Computed values

Within PBEsol+U, orthorhombic Ba2Lu2CuAgS6 (#38) (remark: doubtful: it includes the strain energy of another functional's geometry) is found to have a ΔH_mix relative to BaLuCuS3 (Cmcm) and BaLuAgS3 (Cmcm) of 1.264 meV/atom.